Computed values

Formula & Space group & System & Method & Remark & Magnetization M [μ_B/atom] \\
\hline
triclinic BaFe$_{2}$O$_{8}$P$_{2}$ & P$\bar{1}$ & - & revTPSS & - & 0.62 \\
CaMgFe4O8 & Pmn21 & - & DFT (r2SCAN) & - & 0.00 \\
orthorhombic AgNiO$_{2}$ & Cmcm & - & DFT (r2SCAN) & - & 0.00 \\
tetragonal MoN$_{2}$Ta & P4/mmm & constrained to the TaNbN$_{2}$ lattice & DFT (PBE) & - & 0.00 \\
tetragonal FeNi$_{3}$Pd$_{3}$Pt & P$\bar{4}$m2 & - & DFT (PBE) & - & 0.80 \\
orthorhombic FeSe & Cmme & biaxial ε$_{∥}$ = +0.75%, (001) plane & rVV10 & - & 0.00 \\
rhombohedral CrO$_{3}$V & R3c & +3% [1$\bar{1}$00]/[11$\bar{2}$0] shear strain & DFT (r2SCAN) & - & 0.20 \\
tetragonal Cs$_{2}$CuF$_{4}$ & I4/mmm & - & DFT (PBE) & doubtful: the cells may be in different spin or electronic states, so their differences needn't come from the stated change & 0.14 \\
LaMn2Os2B4 & P42 & - & DFT (PBE) & - & 0.30 \\
orthorhombic Nb$_{2}$Ni$_{3}$Ta & Pmma & - & DFT (PBE) & - & 0.00 \\
monoclinic AgCrHfS$_{4}$ & P2/m & uniaxial strain ∥ [100]: +0.8% & DFT (PBEsol) & - & 0.43 \\
hexagonal LuNi$_{5}$ & P6/mmm & - & DFT (r2SCAN) & - & 0.32 \\
tetragonal AgAl$_{2}$Co & P4/mmm & biaxial ε$_{∥}$ = -3%, (001) plane & DFT (PBE) & - & 0.09 \\
SrCa3V2O9 & P-3m1 & - & DFT (r2SCAN) & - & 0.00 \\
cubic CrNiSb & F$\bar{4}$3m & - & DFT (PBEsol) & - & 1.00 \\
tetragonal In$_{6}$MoTa & P4/mmm & biaxial ε$_{∥}$ = +1.5%, (100) plane & DFT (PBE) & - & 0.12 \\